According to r2SCAN, Sr3Au2O4Cl2 (space group I4/mmm) has a width of the clear window above the lowest plasmon of 0.12 eV, a width of the hyperbolic range of photon energy of 1.43 eV, a chroma C* of 8, a lightness L* of 43, a redness a* of -5 and a yellowness b* of -5.
According to r2SCAN+rVV10, sodium indium sulfide (Na5InS2) (space group P4/nmm) has a width of the clear window above the lowest plasmon of 0.37 eV, a width of the hyperbolic range of photon energy of 1.92 eV, a chroma C* of 42, a lightness L* of 68, a redness a* of 7 and a yellowness b* of 42.